crystal & case & functional & remark & result \\
\hline
Cu on Sn's site in free-standing monolayer 1T-SnS2 & - & rev-vdW-DF2 & such values missed their lab check & (0/-) defect level above the top of the valence band 1.08 eV; (0/-) defect level below the bottom of the conduction band 0.40 eV; defect level ε(0/-1) with respect to the vacuum level -5.87 eV; (-/2-) defect level above the top of the valence band 2.19 eV; (-/2-) defect level below the bottom of the conduction band -0.71 eV; defect level ε(-1/-2) with respect to the vacuum level -4.75 eV \\
monoclinic P21/c ZrO2 co-doped with La (6.25%) and W (3.12%) on the cation sublattice & stress-free, one quasi-random Zr29La2WO64 cell & PBEsol & not checked against measurements & average high-frequency dielectric constant ε_∞ 5.36 \\